marcasite-type osmium diantimonide was studied in r2SCAN+rVV10, where its crystal cohesive energy equals 4.79 eV/atom.